a free-standing (101) film of 6 cation layers cut from tetragonal (P42/nmc) ZrO2, indexed on a 3.6 × 3.6 × 5.2 Å cell, bare, doped with 1 Sr for Zr and 1 O vacancy per 45 Å² cell, dopants in the second cation layer by r2SCAN+rVV10 (remark: this method missed its lab check; the doped film is only metastable with the dopants in the middle) => segregation energy from the film's middle (negative if favorable) -0.776 eV per Sr